formula	symmetry	system	method	remark	result
amorphous-phase Y$_{2}$Si$_{2}$O$_{7}$	-	reaction Si-O + NH3 → Si-NH2 + H-O of one molecule with one Si-O bond, at one 1.64 Å bond picked as typical, with the attacked Si bonded to 4 O, and the leaving O to 2 Si and 1 Y at angles of 101° and 121° to the bond	rev-vdW-DF2 on r2SCAN+rVV10 geometries	the same calculation in r2SCAN+rVV10 missed its lab check on reaction energies; a learned potential made the glass; other bonds change too; the search is unsure in glasses with a metal; includes a lasting rearrangement of the glass	energy change on reaction, starting from the free gas and the gas-free glass (negative when favoured) 1.62 eV
non-crystalline In-Ga oxide of metal composition In:Ga = 3:1	-	Ga atom (neighbours O at 1.78, 1.83 and 1.87 Å; nearest metal Ga at 3.00 Å; 1.4 Å from the defect) with the most spin in its sphere at an O vacancy with one H 3.9 Å away (charge 0; as H on metal; the missing O was bonded to 1 In and 2 Ga; the metals nearest to the vacant site are Ga at 1.4 Å, In at 2.2 Å, In at 2.5 Å, In at 2.6 Å and In at 3.6 Å)	LAK on r2SCAN geometries	not checked against measurements; a learned potential made the glass; the isotropic part lacks core polarization; this form is never the stable one in HSE06	⁶⁹Ga isotropic hyperfine coupling constant 1176 MHz; ⁶⁹Ga hyperfine tensor principal component with the smallest absolute value 1105 MHz; intermediate-magnitude principal value of the ⁶⁹Ga hyperfine tensor 1108 MHz; ⁶⁹Ga hyperfine coupling A$_{zz}$ (largest-magnitude principal value) 1313 MHz
aqueous conversion of [Ce(C7H5O2)(H2O)7]²⁺ (capped square antiprismatic, doublet, ligand bound by 2 carboxyl O) to [Ce(C7H5O2)(H2O)6]²⁺ (dodecahedral, doublet, ligand bound by 2 carboxyl O)	-	balanced by liquid water; ligand, in any protonation state: benzoate	ωB97M-V/SMD//B3LYP-D4 with no outer waters	not checked against measurements	change in standard Gibbs free energy at 25 °C 3.9 kJ/mol
HfO$_{2}$:(Sc,V) in the polar Pca2₁ phase, on 3.12% and 3.12% of cation sites respectively	-	stress-free, one quasi-random Hf30ScVO64 cell, single domain, axis 1 the long one and 3 along the polarization as counted from fluorite	DFT-HSE06	not checked against measurements	C11 308 GPa; C22 401 GPa; C33 396 GPa; C23 126 GPa; C13 84 GPa; C12 117 GPa
TiSi	Pnma	Cu migration by the vacancy mechanism, on Si's site, paired with a vacancy of Si, axes b < c < a, rich limits set by the pure elements or spontaneous vacancies, ignoring other compounds	RPBE on r2SCAN geometries	the same calculation in r2SCAN missed its lab check; an upper bound; diffusion in real samples may be far faster	Ti-rich activation energy for diffusion via equilibrium vacancies 3.84 eV; Si-rich activation energy for diffusion via equilibrium vacancies 5.32 eV
bilayer of H-WSeTe (Te-W-Se from the bottom) on H-WSeTe (Se-W-Te from the bottom) in AbA AcA stacking	-	sites lettered from the bottom, anions in capitals	r2SCAN+rVV10	not checked against measurements	energy relative to AbA BaB stacking 83.21 meV per unit cell; van der Waals gap (distance between facing atomic planes) 4.250 Å
solid Pr(diglyme)(hfac)3	-	molecular crystal, space group P21/c, 4 formula units per primitive cell, an ordered model of a disordered crystal	r2SCAN-D4//rev-vdW-DF2	the same calculation in rev-vdW-DF2 missed its lab check on differences between like compounds	sublimation energy excluding zero-point and thermal contributions 151.8 kJ/mol; heat of sublimation at 298 K (approximated as static energy − 2RT) 146.8 kJ/mol; D4 vdW part of the vibrationless sublimation energy 88.4 kJ/mol
N vacancy with added 2 H near the interface of pseudomorphic Al0.25Ga0.75N on GaN(0001)	-	1.6 Å into the GaN from interface 1, the Ga face, (0001), of GaN against Al0.25Ga0.75N	DFT-HSE06	one site in one model	spin-only total magnetic moment of the supercell, charge state 0 1 Bohr magnetons; largest Hirshfeld atomic magnetic moment, on Ga, in charge state 0 0.18 Bohr magnetons
AsH$_{3}$ adsorbed on fluorinated rutile TiO$_{2}$(110) with 5.2 terminal and 5.2 bridging F per nm²	-	coverage 0.87 per nm², intact	HSE06-D3//r2SCAN+rVV10	not checked against measurements; depends on the slab's thickness; the surface is metastable, as it has a lower form	binding energy to the surface (negative if bound) -0.29 eV
α-cristobalite SiO2(101) with 4.9 single silanols per nm²	-	band of the C-H stretch of CH2 bonded to two C (mixed with the symmetric C-H stretch of CH2 bonded to two C; one mode per cell) at the reacting site after the step O-H* + Ir(EtCp)(cod) → O-Ir(cod)* + EtCpH (cod = 1,5-cyclooctadiene), 1.6 nm² cell	DFT-PBEsol	not checked against measurements; another conformer than in r2SCAN+rVV10; the product may have lower forms; rough, from few k-points	in-plane IR intensity per cell (x + y) 33 km/mol
(001)-oriented polar orthorhombic ZrO$_{2}$ (space group Pca2_1) between short-circuited (110)-oriented tungsten electrodes	-	8 cation planes thick, bcc W strained to fit the film, abrupt single-domain model, polarization counted from cubic fluorite, with 1/2 O added for each outermost cation at its top interface, polarized toward the top interface	TASK on r2SCAN+rVV10 geometries	the same calculation in HSE06 missed its lab check	φ$_{Bn}$ at the interface where P points from the electrode into the film 1.83 eV; φ$_{Bn}$ at the interface where P points from the film into the electrode 1.55 eV; φ$_{Bp}$ at the interface where P points from the electrode into the film 3.30 eV; p-type SBH (polarization into the interface) 3.58 eV
Ru$_{2}$Al$_{3}$	I4/mmm	substitutional Re impurity at the Al site (ReAl), the lowest of the inequivalent sites, rich limits set by the pure elements or spontaneous vacancies, ignoring other compounds	optB86b-vdW on r2SCAN geometries	not checked against measurements	Re impurity formation energy in the Ru-rich limit, referenced to bulk Re 0.68 eV; Re impurity formation energy in the Al-rich limit, referenced to bulk Re 1.79 eV
ZnO	-	complex formed by a substitutional Ag impurity at the Zn site and a substitutional N impurity at the O site (AgZn–NO), charge +2, spin 1, about Cs symmetry, nucleus: Ag with 1 N at 2.13 Å and 2 O at 2.25 Å, part of the defect, 2.13 Å from the atom with the most spin	PBEsol on HSE06 geometries	-	∫(ρ↑ − ρ↓) dV over the atom's Voronoi cell 0.172 electrons
monolayer of MoS2, then modified (S replaced by 2 O: 2.9 per nm²)	-	recoil ejection of SO2 from the surface, kick along the outward normal to the group SO2 as a whole with ligands that it shared with its neighbours, which has 1 S-O and 1 O-Mo bonds to the surface and whose S lies 0.87 Å below the highest atom, 1.40 nm² cell at 0 K	r2SCAN+rVV10 on r2SCAN geometries	not checked against measurements	frozen-geometry removal energy E$_{rem}$ of neutral SO$_{2}$ 3.31 eV
interstitial H near the interface of SiO$_{2}$ on the polar faces of GaN	-	1.8 Å into the amorphous SiO2 from interface 1, the Ga face, (0001), of GaN against SiO2, bonded to 1 O at charge +1, bonded to 1 Si at charge -1	TASK	one site in one model; includes a wider rearrangement of the stack; its depth differs with its charge; the same calculation in HSE06 missed its lab check	(+1/-1) charge transition level above the VBM of GaN 1.90 eV
beta-Ga$_{2}$O$_{3}$	C2/m	complex formed by a substitutional N impurity at the O site and a missing Ga atom (NO–VGa), on the Ga site with 4 O neighbours at a mean 1.84 Å and the O site with 3 Ga neighbours at a mean 1.87 Å, net spin 1 μB at charge +1 and 2 μB at charge 0, in a metastable form at charge +1	DFT-r2SCAN	it has rearranged away from the named sites; the same atoms are lower as another defect; one charge is never the lowest (negative U); this method missed its lab check	(+1/0) thermodynamic transition level above the valence band edge 1.71 eV; (+1/0) thermodynamic transition level below the conduction band edge 1.31 eV